Calculated properties

formula, space group, functional, calculated band gap [eV]
NbMg₂Li₃O₆, Fddd, r2SCAN, 4.18